Calculated properties

Crystal & Symmetry & Functional & Result \\
\hline
NbMoMn₃P₅ & Pmn2₁, No. 31 & r²SCAN+rVV10 & density 6.25 g/cm³; energy above competing phases 25 meV/atom; cohesive energy 4.79 eV/atom; states at Fermi level 0.43 per eV per atom \\
Li₂Tc₄O₉ & P-3c1, No. 165 & r2SCAN & density 5.78 g/cm³; energy above competing phases 46 meV/atom; cohesive energy 5.35 eV/atom \\